{"formula": "Ag3F8Ge", "sg": "C222", "xc": "r²SCAN", "product of resistivity and electron mean free path along the least favourable axis [×10⁻¹⁶ Ω m²]": 607, "charge-current spin polarization Pj [%]": -99}
{"formula": "Ca-Pt-In-Sn compound Ca2Pt2In3Sn", "sg": "Cm", "xc": "r²SCAN", "product of resistivity and electron mean free path along the least favourable axis [×10⁻¹⁶ Ω m²]": 21.0}